Calculated properties

| crystal | space group | system | functional | Seebeck coefficient α for a doping density of 1e+18/cm³ at 600 K [μV K⁻¹] | Seebeck coefficient α for a doping density of 1e+19/cm³ at 600 K [μV K⁻¹] | Seebeck coefficient α for a doping density of 1e+20/cm³ at 600 K [μV K⁻¹] | Seebeck coefficient α for a doping density of 1e+21/cm³ at 600 K [μV K⁻¹] |
|---|---|---|---|---|---|---|---|
| C5H8LiNO4 | P1 | holes | HSE06 + spin-orbit coupling | 769 | 570 | 371 | 167 |